{"compound": "bare W(110) surface", "system": "reaction MoCl5 → MoCl4* + Cl* at a full inhibitor layer of imidazole (bound by imidazole → C3H3N2* + ½ H2; 6.1 per nm²), 1.48 nm² supercell, gas pressure 10 Pa", "method": "transition-state theory on r2SCAN+rVV10", "remark": "not checked against measurements; each molecule is taken to wait as the bound ion; the adsorbed precursor is ionized, so this holds only at about one per cell; the inhibitors move aside, over an unknown barrier; with estimated vibrations", "log10 of the forward prefactor in s⁻¹ at 400 °C, with the adsorbed state as the initial state": 11.4, "log10 of the forward rate constant from the adsorbed state (s⁻¹) at 400 °C": 2.7}
{"compound": "bare Cu(111) surface", "system": "reaction [C3H2N2]H* + Ru(EtCp)2 → [C3H2N2]Ru(EtCp)* + EtCpH (Ru(EtCp)2 = bis(ethylcyclopentadienyl)ruthenium) at a full inhibitor layer of imidazole (bound by imidazole → C3H3N2* + ½ H2; 6.1 per nm²), 1.48 nm² supercell, gas pressure 10 Pa", "method": "transition-state theory on r2SCAN+rVV10", "remark": "not checked against measurements; from a constrained structure, not a true saddle; with estimated vibrations", "log10 of the forward prefactor in s⁻¹ at 250 °C, with the adsorbed state as the initial state": 13.9, "log10 of the forward rate constant from the adsorbed state (s⁻¹) at 250 °C": -35.9}
{"compound": "bare Ru(0001) surface", "system": "reaction Ru(acac)3 → Ru(acac)2* + acac* (Ru(acac)3 = tris(acetylacetonato)ruthenium) at a full inhibitor layer of aniline (bound by aniline → C6H6N* + ½ H2; 1.9 per nm²), 1.57 nm² supercell, gas pressure 10 Pa", "method": "transition-state theory on r2SCAN+rVV10", "remark": "not checked against measurements; an unconfirmed saddle; with estimated vibrations", "log10 of the forward prefactor in s⁻¹ at 250 °C, with the adsorbed state as the initial state": 8.6, "log10 of the forward rate constant from the adsorbed state (s⁻¹) at 250 °C": -1.5}
{"compound": "a-HfO2 (6.7 OH/nm²)", "system": "reaction HfCl4 → HfCl3* + Cl* at a full inhibitor layer of 1,2,4-triazole (bound by triazole + OH* → C2H2N3* + H2O; 4.2 per nm²), 1.19 nm² supercell, gas pressure 10 Pa", "method": "transition-state theory on r2SCAN+rVV10", "remark": "not checked against measurements; one patch of a glass that a learned potential made; with estimated vibrations", "log10 of the forward prefactor in s⁻¹ at 250 °C, with the adsorbed state as the initial state": 12.7, "log10 of the forward rate constant from the adsorbed state (s⁻¹) at 250 °C": -9.0}
{"compound": "amorphous SiO2 with 4.1 OH per nm²", "system": "reaction O-[C5H10F3Si]* + Ru(EtCp)2 → O-Ru(EtCp)* + [C5H10F3Si]EtCp (Ru(EtCp)2 = bis(ethylcyclopentadienyl)ruthenium) at a full inhibitor layer of (dimethylamino)dimethyl(3,3,3-trifluoropropyl)silane (bound by SiMe2(C2H4CF3)(NMe2) + H* → SiC5H10F3* + C2H7N; 2.1 per nm²), 1.45 nm² cell, gas at 10 Pa", "method": "transition-state theory on r2SCAN+rVV10", "remark": "not checked against measurements; a higher saddle may lie on the way; one patch of a glass that a learned potential made; the slab has a lower form; with estimated vibrations", "log10 of the forward prefactor in s⁻¹ at 250 °C, with the adsorbed state as the initial state": 11.1, "log10 of the forward rate constant from the adsorbed state (s⁻¹) at 250 °C": -23.6}
{"compound": "clean (100)-oriented TiN surface", "system": "reaction Mo(CO)6 → Mo(CO)5* + CO* at a full inhibitor layer of butylphosphonic acid (bound by BuPO3H2 → PC4H10O3* + ½ H2; 5.6 per nm²), less one molecule per cell,, 1.78 nm² supercell, gas pressure 10 Pa", "method": "transition-state theory on r2SCAN+rVV10", "remark": "not checked against measurements; a surface atom is drawn up, over an unknown barrier; from a constrained structure, not a true saddle; its electronic state is in doubt; with estimated vibrations", "log10 of the forward prefactor in s⁻¹ at 250 °C, with the adsorbed state as the initial state": 10.6, "log10 of the forward rate constant from the adsorbed state (s⁻¹) at 250 °C": -43.3}